Calculated properties

polar o-HfO₂ with 12.5% of the cations replaced by Y and 3.12% of the O sites left vacant as compensation, (111) epitaxial film, 0% biaxial strain, alloy modeled by one Hf₂₈Y₄O₆₂ SQS by r²SCAN+rVV10 => mean Bader charge of O -1.38 e